First-principles data

Formula, Space group, Case, Method, Remark, Result
4H-SiC, P63mc, "Mg on Si's site next to Ti on Si's site, on the hexagonal site of Si and the quasi-cubic site of Si, net spin 3 μB at charge +1 and 2 μB at charge 0", HSE06, the spin is unsure; the pair isn't bound at some charges, transition level above valence band (+1/0) 0.18 eV; transition level below conduction band (+1/0) 2.96 eV
GeTe, "R3m, rhombohedral", "polar rhombohedral structure, in shear on (01-1-1) along [10-11], other stresses relaxed", RPBE, -, true shear stress (at 1.4% shear strain) 0.23 GPa; true shear stress (at 2.4% shear strain) 0.42 GPa; true shear stress (at 3% shear strain) 0.51 GPa; true shear stress (at 3.5% shear strain) 0.62 GPa; true shear stress (at 4.4% shear strain) 0.67 GPa; true shear stress (at 4.8% shear strain) 0.72 GPa
third intermediate in the aqueous cleavage of the Hf-O bond of HfF3-OHf(OH)3 (a cluster model of HfO2) by H2O2 (keeping its O-O bond), -, "3 further explicit waters, etchant at 1 mol/L, a path on which the metal first binds the new group; at this point: with the bond whole and a new group other than water on the metal", ωB97M-V/SMD//B3LYP-D4, -, Hf-O Wiberg bond order (bond to the leaving group) 0.41; intrinsic atomic orbital charge on the central Hf 1.78 e; intrinsic atomic orbital charge on the leaving O -0.79 e
Si, "Fd-3m, cubic", "interstitial Mg at the perfect screw dislocation, Burgers vector 1/2⟨110⟩, line along ⟨110⟩, core structure: glide set, reconstructed with a double period, one defect per 15.4 Å of line", r2SCAN, an electronic state is unsure, "distance from Mg to its nearest atom (at the core, charge +1) 2.72 Å; Löwdin charge of Mg (at the core, charge +1) 1.55 e; Hirshfeld moment of Mg (at the core, charge +1) 0.03 μB; distance of its best site from the core's centre (charge +1) 1.3 Å; excess Voronoi volume of its best site in the clean core (charge +1) 4.7 %"